DFT results

1. aqueous cleavage of the Si-O bond of Si(OPO(OH)2)(OSiH3)2-OSiH3 (a cluster model of SiO2) by HF2⁻, plus 3 explicit H2O, etchant conc. 1 M, proceeding associatively on a path other than the lowest found: ωB97M-V/C-PCM//B3LYP-D4 (remark: this method missed its lab check) Gibbs free energy barrier at 25 °C (largest rise from the reactants or any preceding minimum) 30.2 kJ/mol
2. hydrolytic Si–O bond scission in water for the SiH(OSiH<sub>3</sub>)<sub>2</sub>–OSiH<sub>3</sub> cluster model of hydrogen silsesquioxane (HSQ), +3 explicit H2O, pure H2O, associative: LC-ωPBE-D3(BJ)/SMD//B3LYP-D4 (remark: this method missed its lab check) Gibbs free energy barrier at 25 °C (largest rise from the reactants or any preceding minimum) 85.5 kJ/mol, log10(k<sub>Eyring</sub>/s⁻¹) per bond at 25 °C in pure water -2.2
3. breaking of the Si-N bond by F⁻(aq) in silicon nitride modeled as the cluster Si(NHSiH<sub>3</sub>)<sub>3</sub>-NH<sub>2</sub>, 1 M etchant, 3 more waters treated explicitly, associative channel: ωB97M-V/C-PCM//B3LYP-D4 (remark: this method missed its lab check; ωB97M-V's Si-N barriers are far below those from measured etch rates) Gibbs free energy barrier at 25 °C (largest rise from the reactants or any preceding minimum) 63.5 kJ/mol, log₁₀(k<sub>TST</sub>/s⁻¹) per bond (25 °C, [etchant] = 1 M) 1.7
4. Y-O bond breaking by HF(aq) plus H<sub>3</sub>O⁺(aq) in Y<sub>2</sub>O<sub>3</sub> modeled as an Y(OH)<sub>2</sub>(H<sub>2</sub>O)-OY(OH)<sub>2</sub>(H<sub>2</sub>O) cluster, alternative to the lowest reaction path found, bond from metal to entering group formed first, 3 extra explicit waters, c(etchant) = 1 mol/L, etchant fragments already together: r2SCAN-D4/SMD//B3LYP-D4 (remark: this method missed its lab check; the metal has fewer neighbors than in many solids, so may react far more easily than its film; the metal may hold too few waters; ωB97M-V's barriers on metals are below measured ones; forms with a further bridge, which can be much lower, were left out) Gibbs free energy barrier at 25 °C (largest rise from the reactants or any preceding minimum) 33.1 kJ/mol
5. OH⁻ attack on a Hf(OH)<sub>3</sub>-OHf(OH)<sub>3</sub> cluster representing HfO<sub>2</sub> with Hf–O bond rupture in aqueous medium, 3 additional explicit water molecules, 1 M etchant, hydrolysis: ωB97M-V/SMD//B3LYP-D4 (remark: this method missed its lab check; the metal has fewer neighbors than in many solids, so may react far more easily than its film; the metal may hold too few waters; ωB97M-V's barriers on metals are below measured ones; forms with a further bridge, which can be much lower, were left out) Gibbs free energy barrier at 25 °C (largest rise from the reactants or any preceding minimum) 55.5 kJ/mol, log₁₀(k<sub>TST</sub>/s⁻¹) per bond (25 °C, [etchant] = 1 M) 3.1
6. the aqueous cleavage of the Si-Si bond of SiH-Si across the dimer of a nine-atom cage cut from Si(100) and capped with H (a cluster model of silicon) by OH⁻, 3 further explicit waters, etchant at 1 mol/L, associative path: ωB97M-V/C-PCM//B3LYP-D4 (remark: this method missed its lab check) Gibbs free energy barrier at 25 °C (largest rise from the reactants or any preceding minimum) 42.8 kJ/mol, log₁₀(k<sub>TST</sub>/s⁻¹) per bond (25 °C, [etchant] = 1 M) 5.3
7. scission of the Si-N bond of Si(NH<sub>2</sub>)<sub>2</sub>(OH)-NHSiH<sub>3</sub> (a Si3N4 model cluster) by HF<sub>2</sub>⁻ in aqueous solution, 1 M etchant, 3 more waters treated explicitly, associative channel: ωB97M-V/SMD//B3LYP-D4 (remark: this method missed its lab check; probably overstates the barrier, as another protonated group would leave first; ωB97M-V's Si-N barriers are far below those from measured etch rates) Gibbs free energy barrier at 25 °C (largest rise from the reactants or any preceding minimum) 81.9 kJ/mol, log₁₀(k<sub>TST</sub>/s⁻¹) per bond (25 °C, [etchant] = 1 M) -1.6, dilute-limit log k at 25 °C (k = second-order Eyring rate constant per bond in M⁻¹ s⁻¹) 4.4
8. the aqueous cleavage of the Si-O bond of Si(OSiH3)2(CH3)-OSiH3 (a cluster model of a low-k organosilicate) by H3PO4 with H3O⁺, 3 further explicit waters, etchant at 1 mol/L, its parts already together, direct path with no adduct: ωB97M-V/C-PCM//B3LYP-D4 (remark: this method missed its lab check) Gibbs free energy barrier at 25 °C (largest rise from the reactants or any preceding minimum) 78.0 kJ/mol, per-bond log10 TST rate (rate in s⁻¹) for 1 M preassociated etchant at T = 25 °C -0.9
9. OH⁻ attack on an In(OH)<sub>2</sub>(H<sub>2</sub>O)-PH<sub>2</sub> cluster representing InP with In–P bond rupture in aqueous medium, 3 further explicit waters, etchant at 1 mol/L, an alternative to the lowest path found, hydrolysis: ωB97M-V/SMD//B3LYP-D4 (remark: this method missed its lab check; the metal has fewer neighbors than in many solids, so may react far more easily than its film; the metal may hold too few waters; ωB97M-V's barriers on metals are below measured ones) Gibbs free energy barrier at 25 °C (largest rise from the reactants or any preceding minimum) 118.6 kJ/mol
10. aqueous cleavage of the Si-O bond of Si(CH2CH2CF3)(OH)2-OSiH3 (a cluster model of a low-k film or a silane's monolayer) by F⁻, 1 M etchant, 3 more waters treated explicitly, associative channel: ωB97M-V/C-PCM//B3LYP-D4 (remark: this method missed its lab check) Gibbs free energy barrier at 25 °C (largest rise from the reactants or any preceding minimum) 59.6 kJ/mol, log₁₀(k<sub>TST</sub>/s⁻¹) per bond (25 °C, [etchant] = 1 M) 2.3
11. reaction in which H<sub>2</sub>O<sub>2</sub> in water oxidizes the germanium–silicon bond of the SiGe model cluster Ge(SiH<sub>3</sub>)(OH)<sub>2</sub>-SiH<sub>3</sub>, +3 explicit H₂O, c(etchant) = 1 mol/L, stepwise oxidation, alternative to the most favorable path found: ωB97M-V/C-PCM//B3LYP-D4 (remark: this method missed its lab check; ωB97M-V's barriers for Ge and SiGe are far above those from measured etch rates) Gibbs free energy barrier at 25 °C (largest rise from the reactants or any preceding minimum) 90.3 kJ/mol
12. the aqueous cleavage of the Zr-O bond of Zr(OH)2F-OZr(OH)3 (a cluster model of ZrO2) by HF2⁻, 3 further explicit waters, etchant at 1 mol/L, a path on which the metal first binds the new group: ωB97M-V/C-PCM//B3LYP-D4 (remark: this method missed its lab check; the metal has fewer neighbors than in many solids, so may react far more easily than its film; the metal may hold too few waters; ωB97M-V's barriers on metals are below measured ones; forms with a further bridge, which can be much lower, were left out) Gibbs free energy barrier at 25 °C (largest rise from the reactants or any preceding minimum) 70.4 kJ/mol, log₁₀(k<sub>TST</sub>/s⁻¹) per bond (25 °C, [etchant] = 1 M) 0.5
13. aqueous-phase silicon–nitrogen bond scission by OH⁻ in silicon oxynitride modeled as the Si(OSiH<sub>3</sub>)<sub>2</sub>(NH<sub>2</sub>)-NHSiH<sub>3</sub> cluster, 1 M etchant, 3 more waters treated explicitly, associative channel: ωB97M-V/C-PCM//B3LYP-D4 (remark: this method missed its lab check; probably overstates the barrier, as another protonated group would leave first; ωB97M-V's Si-N barriers are far below those from measured etch rates) activation free energy at 25 °C (largest rise from the reactants or any earlier minimum, on or off the pathway) 47.6 kJ/mol, log₁₀(k<sub>TST</sub>/s⁻¹) per bond (25 °C, [etchant] = 1 M) 4.5
14. the aqueous cleavage of the Y-O bond of YCl2(H2O)-OY(OH)2(H2O) (a cluster model of Y2O3) by H2O2 (keeping its O-O bond), 3 further explicit waters, etchant at 1 mol/L, an alternative to the lowest path found, a path on which the metal first binds the new group: ωB97M-V/SMD//B3LYP-D4 (remark: this method missed its lab check; rough, as a constrained structure stands in for a saddle; the metal has fewer neighbors than in many solids, so may react far more easily than its film; the metal may hold too few waters; ωB97M-V's barriers on metals are below measured ones; forms with a further bridge, which can be much lower, were left out) Gibbs free energy barrier at 25 °C (largest rise from the reactants or any preceding minimum) 51.6 kJ/mol
15. Ge–Si bond cleavage in Ge(SiH<sub>3</sub>)(OH)<sub>2</sub>-SiH<sub>3</sub> (a cluster model of SiGe) by F⁻ in aqueous solution, 6 more waters included explicitly, 1 mol dm⁻³ etchant, proceeds directly with no adduct: ωB97M-V/C-PCM//B3LYP-D4 (remark: this method missed its lab check; ωB97M-V's barriers for Ge and SiGe are far above those from measured etch rates) Gibbs free energy barrier at 25 °C (largest rise from the reactants or any preceding minimum) 117.0 kJ/mol, log₁₀(k<sub>TST</sub>/s⁻¹) per bond (25 °C, [etchant] = 1 M) -7.7
16. HF-mediated Ge–O cleavage of GeF<sub>3</sub>-OSiH<sub>3</sub> in water (cluster model for the oxide of SiGe), plus 3 explicit H2O, etchant conc. 1 M, proceeding associatively on a path other than the lowest found: PBE0-D3(BJ)/SMD//B3LYP-D4 (remark: this method missed its lab check; rough, as a constrained structure stands in for a saddle) Gibbs free energy barrier at 25 °C (largest rise from the reactants or any preceding minimum) 37.8 kJ/mol
17. Si(CH<sub>3</sub>)<sub>3</sub>-OCH<sub>2</sub>CH<sub>3</sub>(aq) hydrolysis via Si–O scission, 3 additional explicit water molecules, pure water, direct pathway without an adduct: LC-ωPBE-D3(BJ)/SMD//B3LYP-D4 (remark: this method missed its lab check) Gibbs free energy barrier at 25 °C (largest rise from the reactants or any preceding minimum) 144.9 kJ/mol, log10(k<sub>Eyring</sub>/s⁻¹) per bond at 25 °C in pure water -12.6
18. Ge–Si bond oxidation in Ge(SiH<sub>3</sub>)(OH)<sub>2</sub>-SiH<sub>3</sub> (SiGe model cluster) by aqueous HO<sub>2</sub>⁻, 3 additional explicit water molecules, 1 M etchant, stepwise oxidation: LC-ωPBE-D3(BJ)/SMD//B3LYP-D4 (remark: this method missed its lab check; another path, with a much lower barrier, may be taken instead; ωB97M-V's barriers for Ge and SiGe are far above those from measured etch rates) Gibbs free energy barrier at 25 °C (largest rise from the reactants or any preceding minimum) 63.2 kJ/mol, log₁₀(k<sub>TST</sub>/s⁻¹) per bond (25 °C, [etchant] = 1 M) 1.7
19. the aqueous cleavage of the Si-H bond of Si(SiH3)3-H (a cluster model of silicon) by NH3, 3 further explicit waters, etchant at 1 mol/L, an alternative to the lowest path found, direct path with no adduct: PBE0-D3(BJ)/SMD//B3LYP-D4 (remark: this method missed its lab check) Gibbs free energy barrier at 25 °C (largest rise from the reactants or any preceding minimum) 158.3 kJ/mol
20. aqueous cleavage of the Ga-N bond of Ga(OH)2(H2O)-NHGa(OH)2(H2O) (a cluster model of GaN) by NH2OH (by its O), 3 additional explicit waters, etchant concentration 1 mol/L, via initial coordination of the entering group to the metal: LC-ωPBE-D3(BJ)/SMD//B3LYP-D4 (remark: this method missed its lab check; the metal has fewer neighbors than in many solids, so may react far more easily than its film; the metal may hold too few waters; ωB97M-V's barriers on metals are below measured ones; forms with a further bridge, which can be much lower, were left out) Gibbs free energy barrier at 25 °C (largest rise from the reactants or any preceding minimum) 67.1 kJ/mol, log₁₀(k<sub>TST</sub>/s⁻¹) per bond (25 °C, [etchant] = 1 M) 1.0
21. Si-O bond breaking by H2O, with assistance from H<sub>3</sub>PO<sub>4</sub>, in the water-solvated SiF<sub>3</sub>-OSi(OH)<sub>3</sub> cluster model of SiO<sub>2</sub>, 1 M etchant, 3 more waters treated explicitly, associative channel: LC-ωPBE-D3(BJ)/SMD//B3LYP-D4 (remark: this method missed its lab check) Gibbs free energy barrier at 25 °C (largest rise from the reactants or any preceding minimum) 40.7 kJ/mol, log₁₀(k<sub>TST</sub>/s⁻¹) per bond (25 °C, [etchant] = 1 M) 5.7
22. aqueous oxidation of the Si-Si bond of SiH(OH)-SiH2 in the ring SiH(OH)(SiH2)4 (a cluster model of amorphous silicon) by HO2⁻, 3 additional explicit water molecules, 1 M etchant, stepwise oxidation: PBE0-D3(BJ)/SMD//B3LYP-D4 (remark: this method missed its lab check) Gibbs free energy barrier at 25 °C (largest rise from the reactants or any preceding minimum) 33.7 kJ/mol, log₁₀(k<sub>TST</sub>/s⁻¹) per bond (25 °C, [etchant] = 1 M) 6.9
23. Hf-N bond breaking by aqueous HF etchant on surface-oxidized Hf nitride (surface cluster model Hf(OH)<sub>3</sub>-NHHf(OH)<sub>3</sub>), 3 additional explicit waters, etchant concentration 1 mol/L, via initial coordination of the entering group to the metal: PBE0-D3(BJ)/SMD//B3LYP-D4 (remark: this method missed its lab check; rough, as its top isn't a saddle; the metal has fewer neighbors than in many solids, so may react far more easily than its film; the metal may hold too few waters; ωB97M-V's barriers on metals are below measured ones; forms with a further bridge, which can be much lower, were left out) Gibbs free energy barrier at 25 °C (largest rise from the reactants or any preceding minimum) 42.8 kJ/mol, log₁₀(k<sub>TST</sub>/s⁻¹) per bond (25 °C, [etchant] = 1 M) 5.3
24. aqueous cleavage of the Ge-O bond of Ge(OH)3-OSi(OH)3 (a cluster model of SiGe's oxide) by H2O2 (keeping its O-O bond), 1 M etchant, 3 more waters treated explicitly, associative channel: ωB97M-V/C-PCM//B3LYP-D4 (remark: this method missed its lab check) Gibbs free energy barrier at 25 °C (largest rise from the reactants or any preceding minimum) 51.6 kJ/mol, log₁₀(k<sub>TST</sub>/s⁻¹) per bond (25 °C, [etchant] = 1 M) 3.7